First-principles data

L21 ScPd2In by r2SCAN => theoretical band gap 0.0 eV
NbTeSe in #156, no spin by r2SCAN+D4 => mean atomic volume 25 A^3/atom
CoPt4 in #139 by r2SCAN (remark: the magnetic order is undecided) => net spin moment 0.7 μB per atom
AgIn2SbTe2(001) surface in #119 by HSE06, as a correction to r2SCAN+rVV10 => IP (HSE06) 5.10 eV, E_vac − E_CBM (HSE06, most stable face) 4.60 eV
NaMnO2 in #59 by r2SCAN+U => O vacancy formation energy E_vac at the surface 4.22 eV
BiMoO4 in #52 by r2SCAN+rVV10 => mean atomic volume 13 A^3/atom
calcite-type MgCO3 by r2SCAN+rVV10 (on a learned potential's structures, which DFT didn't relax again where its forces were small, with any size correction from that potential's own relaxations) => E_m (Cu_i, lowest-barrier path) 0.741 eV
CuCd3Zn12Se16 in #217 by r2SCAN => net spin moment 0.0 μB per atom
InTaO4 in #60, neutral vacancy on the oxygen sublattice (VO), O-rich by r2SCAN => E_f 4.6 eV
dry ice (CO2), arsenic dopant on an oxygen site (AsO) by r2SCAN+rVV10, against HSE06's band edges (remark: relaxed again to a volume 8% smaller than its try's) => depth of the donor charge transition level from the CBM 5.77 eV, defect acceptor level above the valence band edge 6.16 eV, depth of the deepest CTL from the closest band edge 2.97 eV, defect luminescence band maximum 5.20 eV, defect capture barrier E_b (classical) 6.98 eV
Y6As5Te(131) surface in #12 by r2SCAN+rVV10 => surface energy per unit area 0.8 J/m²
In3AsSe3 in #160 by r2SCAN+rVV10 => mean atomic volume 28 A^3/atom
Pt5Cu3 in #166, interstitial boron (B_i) by r2SCAN => change in cell volume induced by one extra boron atom 9.9 Å^3, ΔM_tot of the cell on adding one B atom 0.00 μ_B
Cu2CdSnSe3S(010) surface in #8 by r2SCAN (remark: on (010), next to Cd, Cu and Se) => adsorption energy ΔE_ads of H2 dissociated into neighboring fragments, calculated with r2SCAN 0.13 eV
La2Ni4GeP3 in #99 by r2SCAN => formation energy from the elements -1.0 eV per atom
Ba16Mn7GeO32 in C2/m by r2SCAN+U => mean atomic volume 15 A^3/atom
Cu4SnP10 in #160 by r2SCAN => electronic dielectric permittivity ε_el (r2SCAN meta-GGA) 14.31
V54C in #123, no spin by r2SCAN => formation energy from the elements 0.0 eV per atom
TaSe5 in Cmcm, (010) surface by r2SCAN+D4 => surface energy per unit area 0.1 J/m²
CaCu6In6 in #71 by r2SCAN => formation energy from the elements -0.2 eV per atom
Mn2Ir(151) surface in #65 by r2SCAN => surface energy per unit area 2.4 J/m²
Sc3Mg3In2 in #6 by r2SCAN+rVV10 => formation energy from the elements -0.3 eV per atom
CuPtAsS2 in #36 by r2SCANh => formation energy from the elements -0.5 eV per atom
LiSn3Te4 in #65 by r2SCAN+rVV10 (remark: 39% if the elements aren't told apart) => area fraction of the dominant facet family in the Wulff shape 20 %
Mn2Co3Ga in #65 by r2SCAN => transport spin polarisation P_t (negative for minority spin) 71 %, lowest Drude plasma frequency in any crystal direction 2.67 eV, ħω_p (largest principal component) 4.02 eV, resistivity × mean free path (ρλ) 14.3 10⁻¹⁶ Ω m², resistivity × electron MFP, best axis 11.8 10⁻¹⁶ Ω m², worst-axis ρλ product 24.1 10⁻¹⁶ Ω m²
stannite-type Cu2HgSiTe4(001) surface by r2SCAN (remark: on (001), O next to Cu, H to Te) => kinetic barrier to dissociative adsorption of H2O gas with the r2SCAN meta-GGA 1.32 eV, r2SCAN transition-state energy for H2O dissociation 1.318 eV
ordered Ba0.75Sr0.25O in #221, temperature: 300 by self-consistent phonons (a learned potential corrected by r2SCAN, on DFT's structure as the potential relaxed it when warm) => lowest static phonon frequency in the supercell at 300 K (SCPH, r2SCAN-corrected potential) 40 cm^-1, lowest cell-doubling ω_static (SCPH, 300 K, r2SCAN-corrected MLP) 60 cm^-1, static frequency of the lowest Γ-point optical phonon at 300 K from SCPH with an r2SCAN-corrected potential 50 cm^-1, static frequency of the softest zone-centre optic mode, when that mode is polar, from SCPH at 300 K using an r²SCAN-corrected interatomic potential 50 cm^-1, anharmonicity measure σ including zero-point motion at 300 K from SCPH with an r2SCAN-corrected potential 0.36, equilibrium volume at 300 K (SCPH, r2SCAN-corrected MLIP) 20.66 A^3/atom
FeTh5Se4 in #12 by r2SCAN => D_calc 9.66 g/cm^3, decomposition energy ΔE_d (compound minus competing phases) 7 meV atom⁻¹, crystal binding energy relative to isolated atoms 5.84 eV per atom, density of states at the Fermi level 0.73 per eV per atom
Gd3Pd6Al2 in Im-3m by r2SCAN => D_calc 9.11 g/cm^3, decomposition energy ΔE_d (compound minus competing phases) 25 meV atom⁻¹, crystal binding energy relative to isolated atoms 4.87 eV per atom, density of states at the Fermi level 0.34 per eV per atom
YMgPd in #189 by r2SCAN => formation energy from the elements -0.7 eV per atom
K3BrCl2 in #164 by r2SCAN => theoretical band gap 5.2 eV
hcp Hf by r2SCAN => weighted surface energy of the Wulff shape 2.009 J/m², area fraction of the dominant facet family in the Wulff shape 44 %, flatness of the equilibrium crystal shape 1, elongation of the Wulff shape 1.02, sphericity of the Wulff shape 0.97, ΔE_f (5 nm particle) 0.346 eV per atom